DFT results

Sc4Nb5C4N5 (space group P-3m1) was studied in r2SCAN, where its ρ(300 K) for 8 nm × 8 nm wire from r2SCAN equals 80.5 uOhm cm.
Within r2SCAN, spinel CoFe₂S₄ is found to have a maximum local magnetic moment of 3.42 Bohr magnetons, a magnetization of 0.53 T and an unsigned degree of spin polarisation at EF of 33 %.
ZrSnO4 (space group Pca21) was studied in r2SCAN, where its maximum directional lattice thermal conductivity at 300 K from the Boltzmann transport equation with r2SCAN equals 10.25 W/m·K.
Within r2SCAN, GePoO₄ (space group I4₁/a) is found to have a magnetic moment per atom of 0.00 μ_B/atom.
BaGeTeO₆ (space group P312) was studied in r2SCAN, where its density equals 5.44 g/cm³, its energy above the lowest-energy combination of other phases equals -55 meV atom⁻¹ and its cohesive energy (E_coh) equals 4.76 eV/atom.
GeTa2O6 (space group C2/c) was studied in r2SCAN, where its volume equals 12.6 Å³ per atom.
PtIn₂ (space group Fm3̄m) was studied in r2SCAN, where its ⟨ε2^inter⟩ (λ = 800–2500 nm) equals 19.9, its ⟨σ_abs⟩/V over the 700–1350 nm band for a small sphere in H₂O equals 1.9 μm² per μm³ and its ⟨σ_abs⟩/V over the 400–700 nm band for a small sphere in H₂O equals 27.1 μm² per μm³.
YThB₅ (space group Pnma) was studied in r2SCAN, Reuss's bound at 300 K, where its r2SCAN-calculated K_Reuss at 300 K equals 134.4 GPa.
wurtzite AlP (space group P63mc) (temperature: 300) was studied in r2SCAN+rVV10, where its phonon thermal conductivity along the c axis at 300 K from r2SCAN Boltzmann transport calculations equals 90.03 W/m·K. Measurements on AlP (zincblende, F-43m) find a thermal conductivity of 0.9 W/(cm K), or 90 W/(m K).
CaY7Bi2Se6 (space group Fm-3m) was studied in r2SCAN+rVV10, where its formation energy from the elements equals -1.80 eV/atom.
Within r2SCAN, of the electrons alone, at long wavelengths, TiO(SeO3) (space group P212121) is found to have a refraction index of 2.160 and a double refraction of 0.103.
ordered Na₀.₅Li₀.₅CuSn₂Te₂Se (space group P3m1) was studied in HSE06, where its theoretical smallest direct band-gap energy Eg,dir equals 0.97 eV, its theoretical band gap including spin-orbit coupling equals 0.76 eV, its density equals 5.77 g/cm³ and its energy above the lowest-energy combination of other phases equals 34 meV atom⁻¹.
Within r2SCAN, nickel monosulfide (space group Fm3̄m) is found to have a formation energy from the elements of -0.41 eV/atom. In the lab, NiS (α) shows a formation enthalpy of -0.425 eV/atom.
CoNiSi₄ (space group R3̄m) was studied in r2SCAN, where its shear modulus equals 89 GPa and its elastic modulus (E) equals 230 GPa.
Within DFT (r2SCAN), TiVO3 (space group R-3) (start: r²SCAN) is found to have a starting DFT (r2SCAN) gap for G0W0 of 0.75 eV.
Cu₂Ag₂Sn (space group R3̄m) was studied in r2SCAN+rVV10, where its ωp,a equals 8.23 eV, its ħω_p,b equals 8.23 eV, its c-axis plasma frequency equals 6.45 eV and its maximum directional plasma frequency ωp,max equals 8.23 eV.
Within r2SCAN, LiCuBe₄ (space group F4̄3m) is found to have an energy above the lowest-energy combination of other phases of 9 meV atom⁻¹ and a N(EF) of 0.16 per eV per atom.
Within a photodiode's simulation (drift-diffusion, with HSE06's gap and AMSET on r2SCAN's bands), ordered Mg₀.₅Zn₀.₅GeAs₂ (space group I4̄) (wavelength: 670, thickness: 2500, diameter: 30, bias: 5, gap: HSE06, bands: semilocal) is found to have a photodiode 3 dB bandwidth of 32.38 GHz, a quantum efficiency at a wavelength of 670 nm of 100 %, a η × f_3dB of 32.38 GHz and a saturation photocurrent per unit area of 3357.6 A/cm².
magnesium bromide (space group P3̄m1) (temperature: 300) was studied in Boltzmann equation in r2SCAN+rVV10, where its average κL at 300 K (BTE, r2SCAN) equals 4.46 W/m·K, its smallest principal value of the lattice thermal conductivity tensor at 300 K from the Boltzmann transport equation with r²SCAN equals 0.95 W/m·K, its maximum-to-minimum directional phonon thermal conductivity ratio at 300 K from vdW-corrected r²SCAN equals 6.6, its r2SCAN+vdW average phonon linewidth-to-frequency ratio at 300 K equals 4.2 % and its coherence fraction κC/(κP + κC) at 300 K from r2SCAN BTE calculations equals 2.00 %.
Within r2SCAN, manganese antimony nitride (space group P4̄m2) is found to have a formation energy from the elements of -0.36 eV/atom.
Rb₂(OH)I (space group P4mm) was studied in r2SCAN+rVV10, where its formation energy from the elements equals -1.51 eV/atom.
NiHf₂S₄ (space group Cm) was studied in Boltzmann transport at a constant relaxation time (r2SCAN's bands fitted to HSE06's, with spin-orbit coupling), where its peak thermoelectric power factor (PF) for electrons at 300 K with a constant relaxation time of 10 fs equals 16.2 μW/(cm K²), its best-axis power factor S²σ at optimal electron doping at 300 K for a relaxation time of 10 fs equals 22.7 μW/(cm K²), its p-type power factor maximised over carrier concentration at 300 K for a 10 fs scattering time equals 5.7 μW/(cm K²), its (S²σ)_max for hole doping along the highest-PF axis (CRTA, τ = 10 fs, T = 300 K) equals 7.1 μW/(cm K²), its electron conductivity effective mass m*c (n = 10²⁰ cm⁻³, T = 300 K) equals 0.78 mₑ and its thermopower at 300 K for electron doping of 10²⁰ cm⁻³ within the constant scattering time approximation equals -203 μV K⁻¹.
Within r2SCAN, Be₃TiN₃ (space group P6₃/mmc) is found to have a formation energy from the elements of -1.32 eV/atom.
Within HSE06, CaSnSe₂ (space group R3̄m) is found to have a volume of 27.2 Å³ per atom.